DFT results

Pb$_7$SSe$_4$Te$_2$ [R$\bar{3}$m, No. 166], [11$\bar{2}$0] axis strained uniaxially by +0.8% by PBEsol -> volume per atom 29.4 A^3/atom